AlBeNaP2 (P21/m, #11)
functional: HSE06
E_f: -0.61 eV/atom